formula	space group	method	density of states within about 0.2 eV of the Fermi level [states/eV per atom]	mean Fermi velocity [10⁵ m/s]
MgTiPtPd	F-43m	LDA	0.816	3.557